compound, space group, theory, remark, ΔH_mix relative to Sn2GeSiO8 (C2/m) and Hf2GeSiO8 (C2/m) [meV per atom]
HfSnGeSiO8, P-1, B3LYP, doubtful: it includes the strain energy of another functional's geometry, 8.571